First-principles data

r2SCAN gives NiPt5Cu (Amm2) an energy of formation of -0.09 eV per atom. r2SCAN predicts that RuTiP (P$\bar{6}$2m) has an energy of formation of -1.10 eV per atom. r2SCAN predicts that ScTh$_{3}$ (Pm$\bar{3}$m) has an energy of formation of 0.06 eV per atom. r2SCAN predicts that Ni$_{2}$La$_{9}$Te$_{8}$ (R$\bar{3}$m) has an energy of formation of -1.57 eV per atom. r2SCAN gives LuTaN (P4/nmm) (no spin) an energy of formation of -1.33 eV per atom. r²SCAN+rVV10 gives ScAgCs$_{2}$I$_{6}$ (Fm$\bar{3}$m) an energy of formation of -1.36 eV per atom. r2SCAN gives Mn$_{2}$CaF$_{6}$ (Immm) an energy of formation of -3.31 eV per atom. r²SCAN+U predicts that NiPd2F6 (P312) has an energy of formation of -1.69 eV per atom. r2SCAN predicts that Mn$_{2}$Cu$_{3}$O$_{6}$ (C2/m) has an energy of formation of -1.38 eV per atom. optB86b-vdW predicts that Pb$_{2}$BaSb$_{2}$ (P$\bar{3}$m1) has an energy of formation of -0.45 eV per atom. r²SCAN+U+rVV10 gives V$_{2}$LiCl$_{6}$ (P312) an energy of formation of -1.64 eV per atom. r2SCAN predicts that Pb$_{2}$CaF$_{6}$ (P$\bar{3}$) has an energy of formation of -3.08 eV per atom. r2SCAN gives SnKAs (P6$_{3}$mc) an energy of formation of -0.50 eV per atom. r²SCAN+U gives CrF$_{2}$ (C2/m) an energy of formation of -2.63 eV per atom. As measured, CrF2 (P21/c) has a formation enthalpy of -778 kJ/mol (298 K). r²SCAN+rVV10 predicts that Ba2SrWO6 (C2/m) has an energy of formation of -3.06 eV per atom. r²SCAN+rVV10 predicts that ordered Zr$_{0.5}$Ti$_{0.5}$Te$_{2}$ (C2/m) has an energy of formation of -0.93 eV per atom. r2SCAN predicts that stannite SnHgCu$_{2}$Se$_{4}$ (I$\bar{4}$2m) has an energy of formation of -0.33 eV per atom. r²SCAN+U predicts that RuCoCa$_{2}$O$_{6}$ (P2$_{1}$/c) has an energy of formation of -2.13 eV per atom. r²SCAN+U gives BaEr2NiO5 (Immm) an energy of formation of -3.18 eV per atom. PBE predicts that VFeO$_{4}$ (F$\bar{4}$3m) has an energy of formation of -1.92 eV per atom. In the lab, VFeO4 (P-1) shows a formation enthalpy of -277.72 kcal/mol (298 K). PBE predicts that CrKSe$_{2}$ (Fd$\bar{3}$m) has an energy of formation of -0.75 eV per atom. r²SCAN+rVV10 predicts that ZrIBr (Pmn2$_{1}$) has an energy of formation of -1.25 eV per atom. r²SCAN+rVV10 predicts that Co2(AsO4)F (I41/amd) has an energy of formation of -1.52 eV per atom. r²SCAN+U gives Rh$_{2}$CoO$_{4}$ (Fd$\bar{3}$m) an energy of formation of -1.11 eV per atom.